First-principles data

- monoclinic Cd3Zn5S5Se3 (No. 8), +0.8% uniaxial deformation along [010]: PBE average electron effective mass 0.12 m_e